Simulation summary

Formula & Symmetry & Case & Theory & Remark & Result \\
\hline
Re$_3$WS$_6$Se$_2$ & P3m1, trigonal & - & PBE & doubtful: the average over energy may be far from the value at the Fermi level itself, and can even change the other way & density of states within about 0.4 eV of the Fermi level 0.631 states/eV per atom \\
SnTe$_2$ & Pa$\bar{3}$, cubic & As replacing Te (As$_{Te}$), 1 in 16 & PBEsol & - & lattice constant a 7.398 Å; mean distance from the doped site to its 4 nearest neighbours 2.785 Å; change in volume per atom -2.903 % \\
CdHgSSe(11$\bar{2}$0) surface & R3m, rhombohedral & 8.4 Å film & LDA & - & surface energy 0.4 J/m² \\
WMoS$_2$Te$_2$ & P$\bar{6}$m2, hexagonal & neutral W antisite on the Te site (W$_{Te}$), 24-atom cell & HSE06 & doubtful & net spin moment of the cell 0.500 μB; largest spin moment on one atom 0.708 μB \\
Al$_6$P$_5$N & P31m, trigonal & neutral N antisite on the P site (N$_{P}$) (site 1 of 2), 36-atom cell, from the pure elements & PBE & - & defect formation energy -0.4 eV \\
MoPt & - & (001) thin film, about 10 Å thick ({10-10} on the underlying hexagonal axes), with Ge for the outermost Pt & optB86b-vdW & - & work function 4.8 eV \\
BiSbI$_6$ & R3, rhombohedral & two-dimensional structure, 1 layer & PBE+D3(BJ) & - & cleavage energy 0.2 J/m² \\
MgSn$_3$O$_4$ & Amm2, orthorhombic & - & PBE+D3(BJ) & - & mean electron mass 0.31 electron masses \\